{"compound": "Si(100)-(2×1), with one OH and one H on each dimer, and every OH on the same side of the row", "system": "C atom (in C6H10; bonded to 2 C, and to Si of the surface; one of 2 alike) of reacted 3-hexyne (inserted into a surface Si-Si bond), coverage 0.85 per nm²", "method": "HSE06 ΔSCF on r2SCAN+rVV10 geometries", "remark": "not checked against measurements; other products may be lower", "core-level C 1s binding-energy shift (relative to C bonded to 2 C in gaseous hexyne) [eV]": -1.62}
{"compound": "electron-impact ion-pair formation from gas-phase ZrH2 giving ZrH⁺ and H⁻", "method": "B2GP-PLYP-D3(BJ)//ωB97X-D3(BJ)", "remark": "not checked against measurements", "thermochemical reaction threshold ΔE(0 K) [eV]": 8.99}
{"compound": "a-InGaO (In:Ga = 3:1)", "system": "nearest metal to an H on metal at an O vacancy holding one H (charge -1; with two electrons trapped on metals)", "method": "r2SCAN ΔSCF", "remark": "not checked against measurements; a learned potential made the glass; without the cell's charged background, about 0.2 eV higher per unit of positive charge; most sites may ionize in a larger cell; some sites include a lasting rearrangement of the glass; most sites are probably less stable than at charge +1", "average Ga 2p chemical shift at 5 gallium sites from the mean gallium binding energy in the defect-free film [eV]": -0.03, "minimum Ga 2p core-level shift (CLS) across 5 Ga sites, referenced to the mean Ga binding energy in the defect-free film [eV]": -0.23, "Ga 2p chemical shift with respect to the average Ga 2p binding energy in the defect-free film, highest of 5 sites where that atom is gallium [eV]": 0.16}
{"compound": "gas-phase elimination of atomic fluorine from ZrF2(NH2)⁺ yielding ZrF(NH2)⁺", "method": "ωB97M-V//ωB97X-D3(BJ)", "remark": "not checked against measurements", "dissociation energy at 0 K [eV]": 6.41}
{"compound": "amorphous In-Ga oxide (In:Ga = 2:1)", "system": "In atom (bonded to 6 O; 3.34 Å from the defect) at interstitial H (charge -1; as a hydroxyl; nearest metals Ga at 2.4 Å, In at 2.6 Å, In at 2.6 Å, Ga at 2.8 Å and In at 2.9 Å)", "method": "HSE06 on r2SCAN geometries", "remark": "such values missed their lab check, which had only other elements; a learned potential made the glass; metals trap two of the electrons, and in HSE06 such forms are almost never as stable as charge +1", "¹¹⁵In nuclear quadrupole coupling constant (C_Q) [MHz]": 195}
{"compound": "SiH3(NiPr2) on θ = 0.5 ML O (threefold hollows, 2×1) on Mo(110)", "system": "molecularly adsorbed at 0.89 per nm²", "method": "vdW-DF2", "remark": "at best metastable, as a reacted form is lower in r2SCAN+rVV10", "length of the shortest adsorbate-to-surface H-Mo bond [Å]": 2.05}
{"compound": "indium phosphide (InP)", "space_group": "P6_3mc", "system": "I3 stacking fault, also called T2, on the (0001) plane", "method": "LDA on r2SCAN geometries", "electron potential energy discontinuity at the fault, positive if higher on the cation-face side [eV]": -0.017}
{"compound": "Mn solute at the Σ13(320)[001] symmetric tilt grain boundary of fcc Cu", "system": "Cu-site substitution, solute areal density 1.45 nm⁻²", "method": "r2SCAN + Landauer transport", "remark": "this method missed its lab check on pure metals' clean boundaries; what a magnetic solute adds depends strongly on the functional; may not be converged", "spin-up specific resistance [fΩ m²]": 0.244, "spin-down channel area-specific resistance [fΩ m²]": 0.383}
{"compound": "the gas-phase ligand exchange HfCl4 + SiH2Cl2 → HfHCl3 + SiHCl3", "method": "ωB97X-D3(BJ)", "new Hf–H bond length in the first product [Å]": 1.83, "Mayer bond order between the newly bonded Hf and H atoms in the first product": 0.98, "charge on Hf in the first product from Hirshfeld population analysis [e]": 0.66, "newly formed Si–Cl bond distance in product 2 [Å]": 2.03, "Mayer's bond order for the new silicon-chlorine bond in the second-listed product": 1.22, "Hirshfeld charge of the silicon atom in the second product [e]": 0.35}
{"compound": "clean ruthenium (0001) surface", "system": "tricarbonyl(trimethylenemethane)ruthenium adsorbed on a full inhibitor layer of N,N-dimethylaniline (bound by PhNMe2 → C8H10N* + ½ H2; 1.9 per nm²), less one molecule per cell,, in-plane cell area 1.57 nm², pressure of the gas 10 Pa", "method": "transition-state theory on rev-vdW-DF2//r2SCAN+rVV10", "remark": "not checked against measurements; with estimated vibrations", "log10 θeq of the intact molecule at 250 °C, neglecting reactions": -6.8}
{"compound": "random bcc W0.917Ti0.083 at a shear displacement of b/2 on the (110) plane (b = 1/2[1-11])", "system": "before any segregation", "method": "r2SCAN meta-GGA", "remark": "not checked against measurements", "gamma-surface energy (GSFE) [mJ/m²]": 1951}
{"compound": "freestanding (111)-oriented monoclinic Hf0.5Zr0.5O2 (P21/c) thin film with a thickness of 5 cation layers", "system": "cations ordered in alternating Hf and Zr planes, 4 H2O per surface, in-plane cell area 49 Å²", "method": "PBEsol on r2SCAN+rVV10 geometries", "remark": "not checked against measurements; sensitive to the arrangement of H", "absolute vacuum-level difference between the two surfaces [eV]": 0.11}